DFT results

Crystal  System  Method  Remark  Result
β-Si3N4(0001) with respective NH2 and NH surface densities of 6.0 and 6.0 nm⁻²  reaction N-H* + SiMe(OMe)3 → N-SiMe(OMe)2* + MeOH (first ligand exchange), in-plane supercell area of 1.50 nm²  HSE06-D3(BJ)//r²SCAN+rVV10  -  calculated band gap of the thin slab before the reaction step (surface states included) 4.14 eV; E_HOMO (slab, vs. vacuum, before reaction) -4.87 eV; E_LUMO − E_vac of the slab before reaction -0.73 eV; calculated E_gap (thin slab, incl. surface states, TS) 4.24 eV; calculated post-reaction bandgap of the thin slab with surface states included and any volatile product desorbed 4.13 eV; post-reaction HOMO level of the slab relative to E_vac (any gaseous by-product removed) -4.82 eV
Si2N2O (amorphous, surface groups per nm²: 1.7 NH2, 3.4 OH, 3.4 NH)  etch step (*N)(*O)2Si(NH2) + H2O(g) → (*N)(*O)Si(NH2)(OH) + *OH (H2O breaking the Si-O back bond), Si center, neighbors before reaction O (1.63 Å), O (1.64 Å), N (1.71 Å) and N (1.72 Å), scission of the 1.63 Å bond, 1.18 nm² cell  HSE06-D3(BJ)//r²SCAN+rVV10  one patch of a glass that a learned potential made; one site of one small amorphous model; the surface is metastable, as it has a lower form  calculated initial thin-slab band gap including surface states 5.19 eV; HOMO level of the slab before the etch step (E_vac = 0) -6.25 eV; vacuum-aligned LUMO level of the starting slab -1.06 eV
H-covered AlN(000-1)  reaction GeH4(g) + H* → GeH3* + H2(g) (exchange with a surface group; the molecule's Ge atom gives one of its own H atoms to the leaving group, and takes the surface's) at a surface N atom, one top atom in four left bare, the rest capped with H, 1.00 nm² cell  HSE06-D3(BJ)//r²SCAN+rVV10  its k-points omit Γ, so the gap may be too wide  calculated band gap of the thin slab before the reaction step (surface states included) 4.11 eV; E_HOMO (slab, vs. vacuum, before reaction) -4.78 eV; E_LUMO − E_vac of the slab before reaction -0.67 eV; calculated post-reaction bandgap of the thin slab with surface states included and any volatile product desorbed 4.19 eV; post-reaction HOMO level of the slab relative to E_vac (any gaseous by-product removed) -4.95 eV; vacuum-referenced LUMO level of the slab after the step and desorption of any gaseous product -0.77 eV
Ge(111) with a single hydrogen atom chemisorbed on each first-layer germanium atom  etch step (*Ge)SiI3 → *GeI + SiI2(g) (SiI2 leaving), simulation cell of 1.25 nm²  HSE06-D3(BJ)//r²SCAN+rVV10  its k-points omit Γ, so the gap may be too wide  calculated initial thin-slab band gap including surface states 1.82 eV; HOMO level of the slab before the etch step (E_vac = 0) -5.10 eV; vacuum-aligned LUMO level of the starting slab -3.28 eV; calculated HOMO–LUMO gap of the thin slab after the step (including surface states, any gaseous product removed) 1.82 eV; E_HOMO of the reacted slab (E_vac = 0, any gas product removed) -5.13 eV; E_LUMO − E_vac of the slab (after the step, any gaseous product desorbed) -3.31 eV
(2×1)-reconstructed Si0.5Ge0.5(100) surface with each dimer atom terminated by one chlorine atom  etch step (*Si)GeCl3 + H(g) → *Si• + GeHCl3(g) (H• breaking the last Ge-Si back bond, from the Ge side; once the site has reacted with 2 Cl2), at a site with one Ge that starts bonded to Cl at 2.18, Cl at 2.18, Cl at 2.20, Cl at 2.77 and Si at 2.53 Å, whose 2.53 Å bond breaks, 1.22 nm² cell  HSE06-D3(BJ)//r²SCAN+rVV10  includes the strain of a crowded layer; its k-points omit Γ, so the gap may be too wide; one random arrangement of the alloy  calculated initial thin-slab band gap including surface states 1.97 eV; HOMO level of the slab before the etch step (E_vac = 0) -6.87 eV; vacuum-aligned LUMO level of the starting slab -4.90 eV
amorphous SiO2 surface bearing 4.1 OH per square nanometer  etch step (*O)SiF3 + HF(g) + MeOH(g) → *OH + CH3OH(g) + SiF4(g) (HF breaking the last Si-O back bond, with MeOH as the proton's relay; once the site has reacted with 2 HF), Si site with initial Si-F bond lengths of 1.56, 1.57 and 1.57 Å and Si-O of 1.60 Å, cleavage of the 1.60 Å bond, 1.45 nm² surface cell  HSE06-D3(BJ)//r²SCAN+rVV10  one patch of a glass that a learned potential made; one site of one small amorphous model; the surface is metastable, as it has a lower form  calculated initial thin-slab band gap including surface states 7.52 eV; HOMO level of the slab before the etch step (E_vac = 0) -9.15 eV; vacuum-aligned LUMO level of the starting slab -1.62 eV; calculated HOMO–LUMO gap of the thin slab after the step (including surface states, any gaseous product removed) 7.14 eV; E_HOMO of the reacted slab (E_vac = 0, any gas product removed) -8.69 eV; E_LUMO − E_vac of the slab (after the step, any gaseous product desorbed) -1.54 eV
hydroxylated β-Ga2O3(010), with 5.8 terminal OH and 5.8 bridging OH per nm²  reaction O-H* + SiCl4 → O-SiCl3* + HCl (first ligand exchange), 1.37 nm² cell  HSE06-D3(BJ)//r²SCAN+rVV10  -  calculated band gap of the thin slab before the reaction step (surface states included) 4.62 eV; E_HOMO (slab, vs. vacuum, before reaction) -7.79 eV; E_LUMO − E_vac of the slab before reaction -3.17 eV; calculated post-reaction bandgap of the thin slab with surface states included and any volatile product desorbed 4.65 eV; post-reaction HOMO level of the slab relative to E_vac (any gaseous by-product removed) -8.34 eV; vacuum-referenced LUMO level of the slab after the step and desorption of any gaseous product -3.69 eV
hydroxylated bixbyite In2O3(111) facet with bridging OH groups at a density of 3.4 per square nanometre  reaction O-H* + SiH2Cl2 → O-SiH2Cl* + HCl (first ligand exchange), in-plane supercell area of 1.78 nm²  r²SCAN+rVV10  -  calculated band gap of the thin slab before the reaction step (surface states included) 1.73 eV